First-principles data

According to LAK on r2SCAN geometries, an In atom (bonded to 4 O and 1 H; to 5 O without the defect; 1.80 Å from the defect) at an O vacancy holding two H (charge 0; as two H on metals; the missing O was bonded to 1 In, 1 Ga and 1 Zn; nearest metals Zn at 1.8 Å, Ga at 2.1 Å, In at 2.6 Å, Ga at 3.1 Å and Ga at 3.2 Å) in amorphous InGaZnO_x (In/Ga/Zn molar ratio 1/2/1) (remark: such values missed their lab check, which had only other elements; a learned potential made the glass) has a C_Q (e²qQ/h) of ¹¹⁵In of -236 MHz. At the HSE06 on r2SCAN geometries level, an In atom (bonded to 6 O; 3.46 Å from the defect) at interstitial H (charge +1; as a hydroxyl; nearest metals Ga at 2.4 Å, Ga at 2.5 Å, Ga at 2.6 Å, Ga at 3.0 Å and Ga at 3.4 Å) in a-InGaO (In:Ga = 1:5) (remark: such values missed their lab check, which had only other elements; a learned potential made the glass) shows a C_Q (e²qQ/h) of ¹¹⁵In of 200 MHz. According to HSE06 on r2SCAN geometries, an In atom (with a share of the trapped electrons; neighbours O at 2.11, 2.19, 2.20 and 2.22 Å; nearest metal In at 2.96 Å; 1.9 Å from the defect) at an O vacancy (charge 0; the missing O was bonded to 4 In; nearest metals In at 1.8 Å, In at 1.9 Å, In at 1.9 Å, In at 3.6 Å and In at 3.7 Å) in amorphous In-Ga-Zn oxide (In:Ga:Zn = 5:1:3) (remark: such values missed their lab check, which had only other elements; a learned potential made the glass) has a C_Q (e²qQ/h) of ¹¹⁵In of 256 MHz and an EFG asymmetry parameter η of 0.72. According to r2SCAN with semicore states, an In atom (bonded to 6 O at 2.12 to 2.34 Å) in amorphous InGaZnO_x (In/Ga/Zn molar ratio 4/1/1) (quenched, defect-free, sample ID 6) (remark: such values missed their lab check, which had only other elements; a learned potential made the glass) has a C_Q (e²qQ/h) of ¹¹⁵In of -208 MHz. According to HSE06 on r2SCAN geometries, an In atom (bonded to 6 O; 3.61 Å from the defect) at an O vacancy holding one H (charge -1; as H on metal; the missing O was bonded to 1 In and 2 Zn; nearest metals Zn at 1.9 Å, Zn at 2.0 Å, In at 2.4 Å, In at 2.7 Å and Zn at 2.8 Å) in amorphous InGaZnO_x (In/Ga/Zn molar ratio 5/1/6) (remark: such values missed their lab check, which had only other elements; a learned potential made the glass; metals trap two of the electrons, and in HSE06 such forms are almost never as stable as charge +1) has a C_Q (e²qQ/h) of ¹¹⁵In of -91 MHz. According to HSE06 on r2SCAN geometries, an In atom (bonded to 6 O; 3.61 Å from the defect) at interstitial H (charge -1; as a hydroxyl; nearest metals Ga at 2.3 Å, In at 2.4 Å, Ga at 2.6 Å, In at 2.6 Å and In at 3.4 Å) in amorphous In-Ga oxide (In:Ga = 3:1) (remark: such values missed their lab check, which had only other elements; a learned potential made the glass; it may ionize in a larger cell; metals trap two of the electrons, and in HSE06 such forms are almost never as stable as charge +1; the sign means little, as η is near 1) has a C_Q (e²qQ/h) of ¹¹⁵In of 196 MHz. At the HSE06 on r2SCAN geometries level, an In atom (bonded to 5 O; 3.65 Å from the defect) at an O vacancy with one H 2.3 Å away (charge -1; as H on metal; the missing O was bonded to 1 In and 2 Ga; the metals nearest to the vacant site are Ga at 1.7 Å, In at 1.7 Å, Ga at 2.2 Å, Zn at 3.2 Å and In at 3.2 Å) in amorphous InGaZnO_x (In/Ga/Zn molar ratio 2/1/1) (remark: such values missed their lab check, which had only other elements; a learned potential made the glass; it may ionize in a larger cell; metals trap two of the electrons, and in HSE06 such forms are almost never as stable as charge +1) shows a C_Q (e²qQ/h) of ¹¹⁵In of -363 MHz. At the LAK on r2SCAN geometries level, an In atom (bonded to 6 O; 2.81 Å from the defect) at an O vacancy holding two H (charge 0; as two H on metals; the missing O was bonded to 4 In; nearest metals In at 1.9 Å, In at 2.1 Å, In at 2.4 Å, In at 2.6 Å and In at 3.4 Å) in amorphous In-Zn oxide (In:Zn = 2:1) (remark: such values missed their lab check, which had only other elements; a learned potential made the glass) shows a C_Q (e²qQ/h) of ¹¹⁵In of 134 MHz. According to HSE06 on r2SCAN geometries, an In atom (bonded to 6 O; to 5 O without the defect; 3.06 Å from the defect) at an O vacancy (charge +2; the missing O was bonded to 2 In and 1 Zn; nearest metals Zn at 2.4 Å, Zn at 2.6 Å, In at 2.7 Å, In at 3.0 Å and In at 3.1 Å) in amorphous InGaZnO_x (In/Ga/Zn molar ratio 2/1/3) (remark: such values missed their lab check, which had only other elements; a learned potential made the glass) has a C_Q (e²qQ/h) of ¹¹⁵In of 401 MHz. According to HSE06 on r2SCAN geometries, an In atom (neighbours O at 2.14, 2.14, 2.15, 2.40 and 2.49 Å; H at 1.80 Å; nearest metal In at 3.16 Å; 1.8 Å from the defect) at an O vacancy holding one H (charge +1; as H on metal; the missing O was bonded to 3 In; nearest metals In at 2.0 Å, In at 2.5 Å, In at 3.2 Å, In at 3.3 Å and Ga at 3.5 Å) in amorphous InGaZnO_x (In/Ga/Zn molar ratio 3/2/1) (remark: such values missed their lab check, which had only other elements; a learned potential made the glass) has a C_Q (e²qQ/h) of ¹¹⁵In of -340 MHz and an EFG asymmetry parameter η of 0.29. According to HSE06 on r2SCAN geometries, an In atom (with a share of the trapped electrons; neighbours O at 2.16, 2.18, 2.21, 2.32 and 2.43 Å; nearest metal In at 2.83 Å; 2.75 Å from the defect) at interstitial H (charge -1; as a hydroxyl; nearest metals In at 2.5 Å, In at 2.6 Å, In at 2.8 Å, In at 2.8 Å and In at 3.0 Å) in amorphous In2O3 (remark: such values missed their lab check, which had only other elements; a learned potential made the glass; it may ionize in a larger cell; metals trap two of the electrons, and in HSE06 such forms are almost never as stable as charge +1; includes a lasting rearrangement of the glass) has a C_Q (e²qQ/h) of ¹¹⁵In of -149 MHz and an EFG asymmetry parameter η of 0.85. According to r2SCAN, an In atom (bonded to 5 O; 3.07 Å from the defect) at interstitial H (charge -1; as a hydroxyl; nearest metals In at 2.5 Å, In at 2.5 Å, In at 2.5 Å, Ga at 2.9 Å and Ga at 3.1 Å) in amorphous In-Ga oxide (In:Ga = 1:2) (remark: such values missed their lab check, which had only other elements; a learned potential made the glass; metals trap two of the electrons, and in HSE06 such forms are almost never as stable as charge +1; includes a lasting rearrangement of the glass) has a C_Q (e²qQ/h) of ¹¹⁵In of -252 MHz and an EFG asymmetry parameter η of 0.57.